compound & symmetry & system & theory & change in total supercell magnetisation on introducing a vacancy [μ_B] \\
\hline
Cu2CdSnTeS3 & #8 & neutral missing Cu atom (V_Cu) & r²SCAN & 0.00 \\